DFT results

Formula	Space group	Case	Theory	¹⁴N HFC principal value A<sub>ii</sub> (lowest in magnitude) [MHz]	Intermediate-magnitude principal value of the ¹⁴N hyperfine tensor [MHz]	A(¹⁴N) principal value (largest in magnitude) [MHz]	Core-polarization contribution to the ¹⁴N isotropic hyperfine coupling constant [MHz]
beta-silicon nitride	P6<sub>3</sub>/m	point defect V<sub>Si</sub>, charge 0, spin 1, about Cs symmetry, nucleus: N with 2 Si at 1.70 to 1.71 Å, with the most spin, mean of 2 alike	HSE06	-6.62	-7.34	48.8	-18.4